Calculated properties

SrO4Cl2, neutral Sr vacancy in a sheet, 28-atom cell
functional: hybrid DFT (HSE06)
remark: doubtful: the run may have ended in a false, metastable or unconverged electronic or spin state
valence band maximum below the vacuum level: 5.7 eV